First-principles data

- cubic SiSn (F-43m, No. 216): PET-MAD-S 1.6 (machine-learned potential) energy relative to the P-3m1 phase -35.04 meV atom⁻¹